{"formula": "rhombohedral ordered Ta0.8Nb0.2C", "sg": "R-3m", "case": "biaxial ε_∥ = -0.5%, (0001) plane", "xc": "PET-MAD-S 1.6 (machine-learned potential)", "energy difference ΔE with respect to the unstrained lattice [meV atom⁻¹]": 0.607, "average of the two in-plane principal stresses (tension taken as positive) [GPa]": -1.749}
{"formula": "monoclinic Li2Pd2PtSN8", "sg": "C2/m", "case": "+0.75% [010]/[001] shear strain", "xc": "PET-OMat-S (machine-learned potential)", "energy difference ΔE with respect to the unstrained lattice [meV atom⁻¹]": 0.092, "shearing stress [GPa]": 0.285}
{"formula": "monoclinic CdZn5O6", "sg": "Cm", "case": "uniaxial [100] strain of +2%, laterally clamped", "xc": "PET-OMAD-S (machine-learned potential)", "energy difference ΔE with respect to the unstrained lattice [meV atom⁻¹]": 2.782, "σ_uniaxial (tensile > 0) [GPa]": 3.598}
{"formula": "tetragonal CuMnSb", "sg": "I-4m2", "case": "-1% strain applied along the [110] axis", "xc": "PET-OMat-S (machine-learned potential)", "energy difference ΔE with respect to the unstrained lattice [meV atom⁻¹]": 0.260, "σ_uniaxial (tensile > 0) [GPa]": -0.458}
{"formula": "rhombohedral InAlO3", "sg": "R3c", "case": "biaxial ε_∥ = +1.5%, (0001) plane", "xc": "SevenNet-0 (machine-learned potential)", "energy difference ΔE with respect to the unstrained lattice [meV atom⁻¹]": 5.748, "average of the two in-plane principal stresses (tension taken as positive) [GPa]": 5.724}
{"formula": "zinc-blende CdTe", "sg": "F-43m", "case": "-1% biaxial strain in the (111) plane", "xc": "DFT-PBE", "energy difference ΔE with respect to the unstrained lattice [meV atom⁻¹]": 1.762, "average of the two in-plane principal stresses (tension taken as positive) [GPa]": -0.673}
{"formula": "tetragonal Ba2TiSnO6", "sg": "P4/mmm", "case": "biaxial ε_∥ = +4.5%, (001) plane", "xc": "rigid-ion Morse (force field)", "energy difference ΔE with respect to the unstrained lattice [meV atom⁻¹]": 37.71, "average of the two in-plane principal stresses (tension taken as positive) [GPa]": 9.263}
{"formula": "tetragonal Sr2ZrTiO6", "sg": "I4/m", "case": "biaxial ε_∥ = -1.5%, (110) plane", "xc": "PET-OMat-S (machine-learned potential)", "energy difference ΔE with respect to the unstrained lattice [meV atom⁻¹]": 6.645, "average of the two in-plane principal stresses (tension taken as positive) [GPa]": -5.506}